Simulation summary

Crystal, Space group, Case, Functional, Remark, Result
wurtzite GaN, P63mc, "S on N's site next to interstitial F, charge 0, Cs symmetry, local vibrational mode: the highest of 7, mostly of atoms other than the defect's F", r2SCAN, -, mode kinetic energy fraction on N at 2.34 Å from the defect's F 0.48; mode kinetic energy fraction on N at 2.35 Å from the defect's F 0.37; kinetic energy distribution (KED) fraction for the F atom in the defect 0.04
zinc-blende InP, F-43m, "defect pair of a carbon atom occupying a phosphorus lattice site and an oxygen atom occupying a phosphorus lattice site (CP–OP), charge 0, Cs symmetry, local vibrational mode: the 6th highest of 6, in a phonon gap", r2SCAN, the structure may be metastable in r2SCAN, kinetic energy distribution (KED) fraction for the O atom in the defect 0.78; mode kinetic energy fraction on In at 2.21 Å from the defect's O 0.05; fraction of the mode's kinetic energy on an In atom 2.22 Å from the defect's O (larger fraction of 2 such atoms) 0.05; fraction of the mode's kinetic energy on an In atom 2.22 Å from the defect's O (smaller fraction of 2 such atoms) 0.05; vibration angle of the defect's O atom from a ⟨111⟩ direction 0 deg
o-HfO₂, Pca2₁, "defect pair of a lanthanum atom occupying a hafnium lattice site and hydrogen in an interstitial position (La_Hf–Hᵢ), charge 0, C1 symmetry, local vibrational mode: the highest of 2, mainly a stretch of O-H", r2SCAN, -, kinetic energy distribution (KED) fraction for the H atom in the defect 0.94; mode kinetic energy fraction on O at 0.97 Å from the defect's H 0.06
bixbyite In2O3, Ia-3, "N on O's site next to Sn on In's site, charge 0, C1 symmetry, local vibrational mode: the only one", r2SCAN, -, kinetic energy distribution (KED) fraction for the N atom in the defect 0.83; vibration angle of the defect's N atom from a ⟨110⟩ direction 10 deg
zinc-blende GaAs, F-43m, "Cu on Ga's site next to interstitial H, charge -1, C3v symmetry, local vibrational mode: the 2nd highest of 2, a bend or wag of H across its bonds to As and Cu, 2-fold degenerate", r2SCAN, "less sure, as it changed much with one k-point", kinetic energy distribution (KED) fraction for the H atom in the defect 0.90; mode kinetic energy fraction on As at 1.54 Å from the defect's H 0.04
Ge-I, -, "defect pair of substitutional antimony and oxygen in an interstitial position (Sb_Ge–Oᵢ), at the measured lattice, charge +1, C1 symmetry, local vibrational mode: the highest of 2, an asymmetric Ge-O-Ge stretch", r2SCAN, -, kinetic energy distribution (KED) fraction for the O atom in the defect 0.91; squared amplitude of the normalized mass-weighted eigenvector on a Ge atom 1.77 Å from the defect O 0.05; squared amplitude of the normalized mass-weighted eigenvector on a Ge atom 1.78 Å from the defect O 0.04; vibration angle of the defect's O atom from a ⟨111⟩ direction 3 deg
2H-Se₂W, -, "defect pair of a chlorine atom occupying a selenium lattice site and hydrogen in an interstitial position (Cl_Se–Hᵢ), 2H polytype, at the measured lattice, charge 0, Cs symmetry, local vibrational mode: the 3rd highest of 3, a bend or wag of H across its bonds to W and Cl", r2SCAN, -, kinetic energy distribution (KED) fraction for the H atom in the defect 0.96; squared amplitude of the normalized mass-weighted eigenvector on a W atom 1.61 Å from the defect H 0.03; angle between the c axis and the displacement of the defect H atom 88 deg
4H-CSi, -, "defect pair of a carbon-on-silicon antisite defect and a vanadium atom occupying a silicon lattice site, 4H polytype, charge +1, Cs symmetry, local vibrational mode: the 5th highest of 6 found about its light atoms, mostly of atoms other than the defect's C, in a phonon gap", r2SCAN, "the defect has a further local mode, which wasn't calculated", kinetic-energy fraction of the mode carried by the higher-contributing of 2 C atoms 1.67 Å from the defect's C 0.38; fractional contribution to the mode kinetic energy from one C neighbor 1.68 Å from the defect's C 0.24; fraction of the mode's kinetic energy on a C atom 1.67 Å from the defect C (smaller fraction of 2 such atoms) 0.10; fractional contribution to the mode kinetic energy from one C neighbor 1.66 Å from the defect's C 0.02